Lu2CN2O2 (No. 194) by r²SCAN => atomic volume 13.2 Å^3/atom
Mn5Cu intermetallic (No. 65) by MACE-MPA-0 (machine-learned potential) => atomic volume 11.9 Å^3/atom